Within r²SCAN+rVV10, the C2H2/Si(100) adsorption system, bare p(2×2) substrate with buckled dimers (coverage 0.85 per nm², intact) is found to have a vacuum level shift upon adsorption of -0.36 eV.
Si2H6 on hydroxylated monoclinic ZrO2(-111) with 4.5 bridging OH per nm² (coverage 0.75 per nm², intact) was studied in r²SCAN+rVV10 (remark: a bond of the surface opens), where its vacuum level shift upon adsorption equals 0.55 eV.